Computed values

When CH₃CHCH₂ on the (111) surface of molybdenum is calculated with rev-vdW-DF2, the smallest bond length between C of the adsorbate and Mo of the surface is 2.29 Å, the smallest bond length between H of the adsorbate and Mo of the surface is 2.14 Å, the longest C-H bond length in the adsorbate is 1.14 Å and the max. C-C bond length (adsorbate) is 1.52 Å.